Computed values

Calculations on [SbCl(OH)<sub>2</sub>] in water (trigonal pyramid, spin singlet) with ωB97M-V/SMD//B3LYP-D4 with no outer waters yield a Wiberg bond order from Sb to Cl of 0.71 and a Wiberg bond order from Sb to hydroxide of 0.74.